Computed values

low-density amorphous structure of InGaZnO4 at 4.75 grams per cubic centimetre, Zn atom (bonded to 4 O; 2.62 Å from the defect) at an O vacancy (charge 0; the missing O was bonded to 2 Ga and 1 Zn; nearest metals Ga at 2.1 Å, Ga at 2.4 Å, Zn at 2.6 Å, In at 3.6 Å and In at 3.6 Å) | LAK on r2SCAN geometries (remark: such values missed their lab check; a learned potential made the glass) | C_Q (e²qQ/h) of ⁶⁷Zn: 36.5 MHz